Calculated properties

Q: What does PBE give for cubic KAlO₂ (No. 227) (keeping the RbAlO₂ lattice)?
A: The theoretical smallest direct gap is 2.841 eV.

Task: estimate the HSE06 result for trigonal AlB₂As₃ (No. 156).
Answer: theoretical smallest direct gap 1.641 eV

Task: estimate the PBEsol result for CaBaHfZrO6 (Pm) (+3% uniaxial strain along [100]).
Answer: theoretical smallest direct gap 3.755 eV

Q: What does vdW-DF-cx give for trigonal MgGe₃Zn₂O₆ (No. 156) (keeping the MgSn₃Zn₂O₆ lattice)?
A: The theoretical smallest direct gap is 1.147 eV.